Computed values

| formula | space group | case | method | remark | result |
|---|---|---|---|---|---|
| quartz (SiO2) | P3221 | B-Sn pair (B_{Si}–Sn_{Si}), charge 0, spin 1/2, about C1 symmetry, nucleus: O with 2 Si at 1.60 to 1.61 Å, 4.34 Å from the atom with the most spin | PBEsol on HSE06 geometries | - | isotropic ¹⁷O hyperfine coupling a -0.31 MHz; axial ¹⁷O hyperfine coupling b (A∥ = a + 2b) -5.18 MHz; quadrupole coupling eQVzz/h of ¹⁷O -5.26 MHz; net spin on the atom (in its Voronoi cell) 0.030 electrons |
| monoclinic HfO2 | P21/c | C-N pair (C_{O}–N_{O}), charge 0, spin 1/2, on the O site with 4 Hf at a mean 2.20 Å and the O site with 3 Hf at a mean 2.08 Å, about C1 symmetry, nucleus: O with 3 Hf at 2.02 to 2.14 Å, 2.92 Å from the atom with the most spin | DD-PBE0 on HSE06 geometries | this charge is never the stable one | isotropic ¹⁷O hyperfine coupling a -8.60 MHz; axial ¹⁷O hyperfine coupling b (A∥ = a + 2b) -3.87 MHz; net spin on the atom (in its Voronoi cell) 0.029 electrons |